Calculated properties

Calculations on the reaction O-H* + Hf(OtBu)4 → O-Hf(OtBu)3* + tBuOH (Hf(OtBu)4 = tetrakis(tert-butoxo)hafnium) on a-HfO2 (6.7 OH/nm²) (2.39 nm² periodic slab model) with r2SCAN+rVV10 (remark: one patch of a glass that a learned potential made) yield a Bader charge of the reacting Hf atom at the transition state of 2.71 e.